According to r2SCAN+U, Ca3Co4O9 [P1] has a formation energy per atom of -1.94 eV atom⁻¹.
At the r2SCAN+rVV10 level, YScAsTe [R3m] shows an electric field gradient V_zz at As of 0.69 ×10²¹ V/m², an arsenic electric field gradient (EFG) asymmetry parameter of 0.00, a magnitude of the As quadrupole coupling constant of 5.17 MHz, a max. NQR freq. (As) of 2.59 MHz, an electric field gradient V_zz at Te of 3.48 ×10²¹ V/m² and a tellurium electric field gradient (EFG) asymmetry parameter of 0.00.